Simulation summary

[harmonic transition-state theory on optB88-vdW//rev-vdW-DF2] HCOOH* → HCO* + OH* on iridium(211) with a preadsorbed acac layer of 1.6 acac per nm², 1.82 nm² cell, acac: acetylacetonate (remark: the same calculation in rev-vdW-DF2 missed its lab check on clean surfaces' barriers; the layer has a lower arrangement that the search missed; counts from the reactant's rearranged layer; the top may be too high, as its layer is in a higher form than the reactant's; the search may have missed a lower arrangement of the layer; any barrier to entering the layer is left out): log10 of the probability of reaction per impinging gas molecule at 300 °C, provided the layer does not block it = -1.5
[r2SCAN on HSE06 geometries] diamond-cubic Ge [No. 227], indium-vacancy complex, at the measured lattice, charge 0, spin 1/2, about C2h symmetry, nucleus: Ge with 3 Ge at 2.46 to 2.50 Å and 1 In at 2.87 Å, with the most spin, mean of 2 alike (remark: probably depends on the cell's size; sensitive to the k-mesh): integrated spin magnetization in the atom's Voronoi volume = 0.132 electrons
[DD-RSH-CAM] ordered Hf0.5Zr0.5O2 [No. 65], substitutional manganese impurity at the hafnium site (remark: this charge state isn't settled): nearest-neighbour distance dNN of Mn (neighbour: O), charge +1 = 1.85 angstrom, off-center displacement of Mn (charge state +1) = 0.13 angstrom, nearest-neighbour distance dNN of Mn (neighbour: O), charge 0 = 1.96 angstrom, off-center displacement of Mn (charge state 0) = 0.00 angstrom, nearest-neighbour distance dNN of Mn (neighbour: O), charge -1 = 2.00 angstrom, off-center displacement of Mn (charge state -1) = 0.00 angstrom
[r2SCAN+rVV10] antipolar orthorhombic (Pbca) HfO2 where Sr occupies 3.12% of the cation sites and the O sublattice has 1.56% compensating and 3.12% uncompensated vacancies, stress-free, Hf31SrO61 SQS supercell, one configuration: average AIM (Bader) charge of Sr = 1.57 e, average AIM (Bader) charge of Hf = 2.64 e, average AIM (Bader) charge of O = -1.37 e
[ωB97X-D3(BJ)] the reactant complex of the gas-phase ligand exchange Ta(CH3O)5 + Zn(C2H5)2 → Ta(C2H5)(CH3O)4 + Zn(C2H5)(CH3O), singlet: entropy difference ΔS vs. free reactants (298 K, 1 bar) = -192.4 J/(mol K), sum of Hirshfeld atomic charges Σq over the fragment from reactant 1 = 0.18 e
[ωB97M-V with measured sublimation enthalpies] reaction WO2Cl2(g) + H2O(g) → W(s) + 3/2 O2(g) + 2 HCl(g) (remark: this method missed its lab check): ΔHr at 298 K = 7.19 eV
[ωB97X-D3(BJ)] gaseous S(NEtMe)2, name: bis(ethylmethylamido)sulfur: Hirshfeld partial charge on sulfur = 0.07 e, Hirshfeld charge on each ethylmethylamido ligand = -0.03 e
[transition-state theory on HSE06-D3(BJ)//r2SCAN+rVV10] α-cristobalite SiO2(101) with a surface NH2 density of 4.9 nm⁻², etch step (*O)2SiF2 + HF(g) + H2O(g) → (*O)SiF3 + *OH + H2O(g) (HF breaking the Si-O back bond, with H2O as the proton's relay; once the site has reacted with 1 HF), in-plane cell area of 1.63 nm² (remark: r2SCAN+rVV10 missed its lab check on barriers; the surface is metastable, as it has a lower form): log₁₀ of the surface reaction rate constant k (s⁻¹) from the adsorbed state at 25 °C = -11.0, log₁₀ of the surface reaction rate constant k (s⁻¹) from the adsorbed state at 250 °C = -1.7, log₁₀ of the surface reaction rate constant k (s⁻¹) from the adsorbed state at 600 °C = 3.3
[r2SCAN+rVV10//rev-vdW-DF2] SiH3SiH2 adsorbed on Si-terminated IrSi(011) (b < a < c) precovered with 5.1 F nm⁻², A = 1.57 nm² (remark: the same calculation in rev-vdW-DF2 missed its lab check on clean surfaces; a bond is so stretched that an adsorbate may be little more than its pieces; an adsorbate has partly split): change in adsorbate binding energy from the clean surface (positive = weakened, negative = strengthened) = 0.08 eV
[PBEsol on r2SCAN geometries] NbSi2 [P6222], Ti on Si's site (remark: not checked against measurements): Ti impurity formation energy, referenced to bulk Ti and bulk Si = 1.20 eV
[HSE06 ΔSCF on r2SCAN geometries] 4H-SiC, complex of a substitutional scandium impurity at the silicon site and a missing carbon atom, 4H polytype, charge -1, on the C site with 4 Si at 1.88 to 1.90 Å and the Si site with 4 C at 1.88 to 1.89 Å, atom: Sc with 4 C at 2.15 to 2.90 Å and 1 Si at 2.70 Å, part of the defect (remark: such values missed their lab check, which had only other elements; the ground state's spin is unsure): Sc 2p XPS chemical shift vs. Sc on the Si site (q = -1) = 0.00 eV
[harmonic transition-state theory on optB88-vdW//rev-vdW-DF2] CHCCCC* → CHCCC* + C* on Al/Ru-terminated RuAl(110) (remark: the same calculation in rev-vdW-DF2 missed its lab check on barriers): log10(kf/s⁻¹) at 200 °C = 2.3, log10(kf/s⁻¹) at 300 °C = 4.3, log10(kf/s⁻¹) at 400 °C = 5.6, log10(k_rev/s⁻¹) at 300 °C, per site at unit coverages = 0.3
[optB86b-vdW on r2SCAN geometries] MoSi2 [I4/mmm], dissolved V, rich limits set by the pure elements or spontaneous vacancies, ignoring other compounds (remark: the same calculation in r2SCAN missed its lab check; may not be converged with the cell's size; this route is in doubt): equilibrium activation energy for diffusion by the Mo vacancy mechanism, relative to its most stable site (Mo-rich limit) = 9.52 eV, equilibrium activation energy Q for diffusion via Mo vacancies in the Si-rich limit, measured from its lowest-energy site = 8.15 eV
[r2SCAN with semicore states] amorphous In-Ga-Zn-O (In:Ga:Zn = 10:1:1), In atom (bonded to 6 O at 2.11 to 2.26 Å), defect-free quenched configuration #7 (remark: such values missed their lab check, which had only other elements; a learned potential made the glass): ¹¹⁵In quadrupolar coupling constant C_Q = -113 MHz
[r2SCAN] missing oxygen atom with 2 added hydrogen atoms near the Al0.25Ga0.75N(0001)/Al2O3 interface, 0.8 Å into amorphous Al2O3 from interface 1 (Ga face, (0001), of Al0.25Ga0.75N) (remark: one site in one model; a nearby site is lower; a lower state of another sort isn't counted; a lower structure may be missing; the passivant doesn't stay bonded at the defect; includes a wider rearrangement of the stack; its depth differs with its charge; not checked against measurements): binding energy relative to 2 free H atoms (positive if bound), Fermi level at the VBM of Al0.25Ga0.75N = 7.06 eV
[RPBE//r2SCAN+rVV10] hydroxylated bixbyite Y2O3(111), with 3.1 bridging OH per nm², reaction OH* + N2H4 → NHNH2* + H2O (surface group's replacement), 1.94 nm² cell (remark: not checked against measurements; a higher saddle may lie on the way; the saddle covers only part of the step; the saddle may be that of another motion): Ea (from the adsorbed state) = 0.93 eV, TS energy relative to isolated reactants = 0.38 eV, Eb,rev from an intermediate state = 0.47 eV, maximum rise in energy from any state to a later one on the full reaction and desorption profile = 1.15 eV
[r2SCAN] cubic BAs [No. 216], substitutional Si on the B site at the As-core 30° Shockley partial, Burgers vector 1/6⟨112⟩, line along ⟨110⟩, glide plane (111), core structure: glide set, with its core atoms paired along the line, one defect per 13.5 Å of line (remark: this method missed its lab check in Si; includes the potential of a charged line, which depends on the cell): defect–dislocation binding energy at EF = EV + 0.11 eV, positive for attraction = 0.38 eV, defect–dislocation binding energy at EF = EV + 0.7 eV, positive for attraction = 0.98 eV
[LDA] perovskite-phase SrZrO3 with 1 zinc and 2 niobium co-substituted for zirconium in every 8 formula units, most stable ordering found, relaxed to zero stress, space group P-1, pc axes ordered a ≤ b ≤ c, single domain at 0 K, clamped lattice (remark: the same calculation in r2SCAN+rVV10 missed its lab check): mean static dielectric constant ε0 = 42.3, εs along a = 39.8, εb(0) = 44.9, total (ionic + electronic) dielectric constant in the c direction = 42.1
[r2SCAN on r2SCAN+rVV10 geometries] amorphous H12Si108 (a-Si:H, 10 at.% H), reaction Si-H + HCl → Si-Cl + H2 of one molecule with one Si-H bond, selected Si–H bond, r = 1.49 Å, low TS energy, Si (attacked) 1.49 Å from H and 2.34, 2.36, 2.37 Å from its Si neighbours, H (leaving) bound to 1 Si (remark: the same calculation in r2SCAN+rVV10 missed its lab check on reaction energies; a learned potential made the glass; some cells of the glass have a lower form): energy change on reaction (starting from the free gas and the empty glass, by-product lost to the gas phase, negative if energetically favoured) = 0.24 eV
[r2SCAN+rVV10//rev-vdW-DF2] elementary step AlH(CH3)2* → Al(CH3)2* + H* on Al3Sc(111) (Al/Sc termination, I precoverage 5.2 nm⁻²), A = 1.16 nm² (remark: the same calculation in rev-vdW-DF2 missed its lab check on clean surfaces' barriers; the layer rearranges into a higher form than its reference, and a lower one may exist): activation barrier for the back reaction starting from separately adsorbed products = 0.47 eV
[r2SCAN] β-Ga2O3 [C2/m], vacancy of Ga next to interstitial H, on the Ga site with 4 O neighbours at a mean 1.84 Å, net spin 2 μB at charge +2 and 1 μB at charge +1 (remark: the same atoms are lower as another defect; from an extrapolated curve; such values missed their lab check): reorganization energy in charge state +2, from the optimized geometry of charge state +1 = 1.15 eV
[HSE06] YAG (Y3Al5O12) [No. 230], substitutional palladium impurity at the yttrium site (remark: this charge state isn't settled): nearest-neighbour distance dNN of Pd (neighbour: O), charge +3 = 1.95 angstrom, off-center displacement of Pd (charge state +3) = 0.53 angstrom
[HSE06] Al vacancy near the pseudomorphic Al0.25Ga0.75N/GaN(0001) interface, distance 4.2 Å into the Al0.25Ga0.75N from interface 1, Ga-face GaN(0001) against Al0.25Ga0.75N, site coordinated by 4 N (remark: one site in one model; the defect moves or rebonds away from this site; this method missed its lab check; includes rebonding): defect transition level above the valence band of GaN for charge +3 → +2, without lattice relaxation after the transition = 2.09 eV, Franck-Condon relaxation energy in charge state +2 after the vertical transition from +3 = 1.19 eV, defect transition level above the valence band of GaN for charge +2 → +3, without lattice relaxation after the transition = -0.22 eV, Franck-Condon relaxation energy in charge state +3 after the vertical transition from +2 = 1.12 eV, mass-weighted structural difference between the equilibrium geometries in charge states +3 and +2 = 14.3 amu^½ Å
[r2SCAN] In_Si defect near the interface between amorphous SiO2 and the amorphous InGaZnO4 beneath it, 2.1 Å from interface 1 in a-SiO2, coordinated by 4 O (remark: one site in one model; shallow levels aren't counted; includes a wider rearrangement of the stack; its depth differs with its charge): stable charge state at the VBM of amorphous InGaZnO4 = 1 e, thermodynamically stable charge state for EF at the a-InGaZnO4 CBM = -1 e